DFT results

Within hybrid DFT (HSE06), RuSeTe (space group P2₁/c) is found to have an electron band mass of 0.56 m_0.
LaBiO4 (space group C2/c) was studied in DFT (r2SCAN), where its electron band mass equals 0.42 m_0.
Ge₄Bi₃SbS₄Te₆ (space group Cm) was studied in rev-vdW-DF2 (remark: doubtful), where its electron band mass equals 0.23 m_0.
Within mBJ, Ag₂HgSI₂ (space group Cmc2₁) is found to have an electron band mass of 0.38 m_0.
Within DFT (r2SCAN), V₂CdCl₆ (space group C2/m) (remark: not the ground state) is found to have an electron band mass of 0.60 m_0.
Within TASK, CsNa₄LiBi₂ (space group P3m1) is found to have an electron band mass of 0.18 m_0.
Within rVV10, a nanosheet of MoSSe (space group R3m) (number of layers: 4) (remark: doubtful) is found to have an electron band mass of 0.77 m_0.
orthorhombic Bi₂SiO₅ (space group Cmc2₁) was studied in AM05, where its electron band mass equals 0.43 m_0.
Ba2NiPtO6 (space group P3m1) was studied in hybrid DFT (HSE06), where its electron band mass equals 1.90 m_0.
Sc2SiGeO7 (space group Imma) was studied in DFT-PBEsol (remark: doubtful), where its electron band mass equals 2.82 m_0.
Within HISS+SOC, Cd₂SPo (space group I4̄2d) is found to have an electron band mass of 0.07 m_0.
LuAlTa₂O₈ (space group P2) was studied in DFT-PBEsol, where its electron band mass equals 2.23 m_0.
Y₂SSe₂ (space group Immm) was studied in DFT (LDA), where its electron band mass equals 0.40 m_0.
Within SCAN, MgCd3Te2Se2 (space group Cmm2) is found to have an electron band mass of 0.12 m_0.
Within r2SCAN+D3(BJ), a nanosheet of ordered W₀.₂Mo₀.₈Se₂ (space group Cm) (number of layers: 2) is found to have an electron band mass of 0.50 m_0.
Y₃BiMo₄N₁₂ (space group C2) was studied in DFT-PBEsol, where its electron band mass equals 1.22 m_0.